We ran r2SCAN+rVV10 with HSE06 band edges on Fm-3m PbSe(110) on I4/mcm Ba3SiO5(112) (remark: this method missed its lab check) and found that its conduction band offset ΔE<sub>c</sub> (positive if lower in Ba<sub>3</sub>SiO<sub>5</sub>) is -4.57 eV. When orthorhombic GeS(100)/rhombohedral GeSb<sub>2</sub>Te<sub>4</sub>(0001) is calculated with r2SCAN+rVV10 with HSE06 band edges (remark: this method missed its lab check), the conduction band offset ΔE<sub>c</sub> (positive if lower in GeSb<sub>2</sub>Te<sub>4</sub>) is 1.07 eV. When hexagonal PbI<sub>2</sub>(0001) [4H polytype]/cubic ScF<sub>3</sub>(110) is calculated with r2SCAN+rVV10 with HSE06 band edges (remark: this method missed its lab check), the conduction band offset ΔE<sub>c</sub> (positive if lower in ScF<sub>3</sub>) is -0.36 eV. When I4/mmm Ba2HfS4(001) on Fm-3m PbS(100) is calculated with r2SCAN+rVV10 with HSE06 band edges (remark: this method missed its lab check), the conduction band offset ΔE<sub>c</sub> (positive if lower in PbS) is 0.90 eV. We ran r2SCAN+rVV10 with HSE06 band edges on tetragonal BiOI(001)/chalcopyrite AgAlTe<sub>2</sub>(103) (remark: this method missed its lab check) and found that its conduction band offset ΔE<sub>c</sub> (positive if lower in AgAlTe<sub>2</sub>) is -1.58 eV. When I-42d MgSiAs2(001) on Fd-3m Ge(100), fit 2 is calculated with HSE06 (remark: this method missed its lab check), the conduction band offset ΔE<sub>c</sub> (positive if lower in Ge) is -0.03 eV. We ran r2SCAN+rVV10 with HSE06 band edges on Fm-3m PbSe(111) on C2/c SrGeO3(10-1) (remark: this method missed its lab check) and found that its conduction band offset ΔE<sub>c</sub> (positive if lower in SrGeO<sub>3</sub>) is -1.34 eV. When cubic CsPbF<sub>3</sub>(110)/rhombohedral GaBO<sub>3</sub>(10-14) is calculated with r2SCAN+rVV10 with HSE06 band edges (remark: this method missed its lab check), the conduction band offset ΔE<sub>c</sub> (positive if lower in GaBO<sub>3</sub>) is -1.07 eV. When cubic PbSe(111)/orthorhombic SrH<sub>2</sub>(001) is calculated with r2SCAN+rVV10 with HSE06 band edges (remark: this method missed its lab check), the conduction band offset ΔE<sub>c</sub> (positive if lower in SrH<sub>2</sub>) is -2.09 eV. We ran r2SCAN+rVV10 with HSE06 band edges on β-PbF<sub>2</sub>(111)/trigonal ZrS<sub>2</sub>(0001) (remark: this method missed its lab check) and found that its conduction band offset ΔE<sub>c</sub> (positive if lower in ZrS<sub>2</sub>) is 3.42 eV. We ran r2SCAN+rVV10 with HSE06 band edges on tetragonal AgYTe<sub>2</sub>(101)/cubic PbS(111) (remark: this method missed its lab check) and found that its conduction band offset ΔE<sub>c</sub> (positive if lower in PbS) is 0.25 eV. We ran r2SCAN+rVV10 with HSE06 band edges on tetragonal Ba<sub>2</sub>SnO<sub>4</sub>(001)/orthorhombic PbCl<sub>2</sub>(100) (remark: this method missed its lab check) and found that its conduction band offset ΔE<sub>c</sub> (positive if lower in PbCl<sub>2</sub>) is 3.55 eV. When skutterudite CoSb<sub>3</sub>(110)/cubic GaN(110) is calculated with r2SCAN+rVV10 with HSE06 band edges (remark: this method missed its lab check), the conduction band offset ΔE<sub>c</sub> (positive if lower in GaN) is -0.32 eV. When cubic BAs(111)B/cubic BeS(111)A, lattice match 4 is calculated with HSE06 (remark: not checked against measurements), the conduction band offset ΔE<sub>c</sub> (positive if lower in BeS) is -0.50 eV. When P-3m1 BaMg2Bi2(10-11) on P42/mmc PtS(110) is calculated with r2SCAN+rVV10 with HSE06 band edges (remark: this method missed its lab check), the conduction band offset ΔE<sub>c</sub> (positive if lower in PtS) is 0.19 eV. We ran r2SCAN+rVV10 with HSE06 band edges on Cmc21 Bi2SiO5(100) on F-43m ZnS(100) (remark: this method missed its lab check) and found that its conduction band offset ΔE<sub>c</sub> (positive if lower in ZnS) is -1.33 eV.